amorphous InGaZnO4 (cooled at 270 K/ps), O atom (bonded to 1 In, 1 Ga and 2 Zn at 1.94 to 2.25 Å), defect-free, quenched sample 2 by LAK on r²SCAN geometries (remark: such values missed their lab check; a learned potential made the glass) => quadrupole coupling C_Q of ¹⁷O 2.86 MHz
amorphous In-Ga-Zn oxide (In:Ga:Zn = 3:1:2), O atom (bonded to 3 In and 1 Zn at 2.02 to 2.27 Å), defect-free, quenched sample 5 by r²SCAN (remark: such values missed their lab check; a learned potential made the glass) => quadrupole coupling C_Q of ¹⁷O -1.06 MHz, field-gradient asymmetry η 0.81
amorphous Ga2O3, O atom (bonded to 3 Ga; 3.03 Å from the defect) at interstitial H (charge +1; as a hydroxyl; nearest metals Ga at 2.4 Å, Ga at 2.5 Å, Ga at 2.6 Å, Ga at 2.6 Å and Ga at 2.7 Å) by LAK on r²SCAN geometries (remark: such values missed their lab check; a learned potential made the glass) => quadrupole coupling C_Q of ¹⁷O 5.42 MHz
amorphous indium gallium zinc oxide with an atomic ratio of In:Ga:Zn = 2:1:1, O atom (bonded to 2 In, 1 Ga and 1 Zn; 2.59 Å from the defect) at an O vacancy holding two H (charge 0; as two H on metals; the missing O was bonded to 2 In and 2 Zn; nearest metals Zn at 2.0 Å, In at 2.1 Å, In at 2.2 Å, Zn at 2.5 Å and Zn at 3.4 Å) by HSE06 on r²SCAN geometries (remark: such values missed their lab check; a learned potential made the glass) => quadrupole coupling C_Q of ¹⁷O -2.95 MHz
amorphous indium zinc oxide with an atomic In:Zn ratio of 1:1, O atom (bonded to 1 In and 3 Zn at 1.91 to 2.18 Å), undefected host, quenched structure no. 3 by r²SCAN with semicore states (remark: such values missed their lab check; a learned potential made the glass) => quadrupole coupling C_Q of ¹⁷O 1.90 MHz
amorphous form of In$_2$O$_3$, O atom (neighbours In at 2.04 Å (which has 5 O), In at 2.09 Å (6 O), In at 2.20 Å (6 O); 2.33 Å from the defect) at interstitial H (charge -1; as H on metal; nearest metals In at 1.8 Å, In at 2.3 Å, In at 2.5 Å, In at 2.5 Å and In at 3.2 Å) by r²SCAN (remark: such values missed their lab check; a learned potential made the glass; usually not the lowest form at this charge) => quadrupole coupling C_Q of ¹⁷O 4.51 MHz, field-gradient asymmetry η 0.28